{"compound": "Cs6CaF8", "space_group": "R-3", "method": "r2SCAN", "energy spacing of the two uppermost valence bands [eV]": 0.01}
{"compound": "MnCuZn₂", "space_group": "P4/mmm, No. 123", "method": "r2SCAN", "real permittivity ε′ at 633 nm": -9.0, "ε2 at 633 nm": 11}